Simulation summary

LaTaO4 (Cmc21); r2SCAN meta-GGA; elastic stiffness C11: 411 GPa; elastic stiffness C12: 67.9 GPa; elastic stiffness C13: 143 GPa; elastic stiffness C22: 152 GPa; elastic stiffness C23: 86.9 GPa; elastic stiffness C33: 228 GPa
Sr3SeS2 (Immm), electrons; r2SCAN with spin–orbit coupling; (PF/τ)_max (300 K): 10 ×10¹⁰ W/(m K² s); (PF/τ)_max (600 K): 28 ×10¹⁰ W/(m K² s); (PF/τ)_max (900 K): 49 ×10¹⁰ W/(m K² s)
Ba4ZrAs4 (P42/nmc), at 600 K; r2SCAN+rVV10; median mean free path (MFP) of heat-conducting phonons: 14 nm; median heat-carrier speed: 1.7 km/s; median phonon lifetime (heat-carrying modes): 6.9 ps
triclinic Co2YBaO5 (P1, #1); r2SCAN+U; √⟨u²⟩ per Cartesian component for Ba at 298 K: 0.088 Å; √⟨u²⟩ per Cartesian component for Y at 298 K: 0.072 Å; √⟨u²⟩ per Cartesian component for Co at 298 K: 0.070 Å; √⟨u²⟩ per Cartesian component for O at 298 K: 0.088 Å